DFT results

Q: What does r2SCAN+D3(BJ) give for LuSb₂O₄Cl [P4/mmm] (+2.4% (100) biaxial strain, out-of-plane dimension fixed)?
A: The lowest Γ-point phonon frequency excluding acoustic modes (imaginary reported as negative) is 61.35 1/cm, the orientationally averaged electronic relative permittivity ε_r,∞ is 5.430 and the directionally averaged long-wavelength refractive index is 2.330.